Simulation summary

NbPd₅Al (P4/mmm)
functional: r2SCAN
computed band-gap energy: 0.00 eV

C₂₂H₁₈Cl₂N₂Pd (P-1)
functional: HSE06
computed band-gap energy: 3.85 eV

Tc4Si7 (P-4c2)
functional: HSE06
computed band-gap energy: 1.74 eV

α-cristobalite silica
functional: GW (G₀W₀@r2SCAN)
computed band-gap energy: 9.60 eV
lab value: SiO2 (amorphous, fused silica): band gap 9.0 eV (298 K)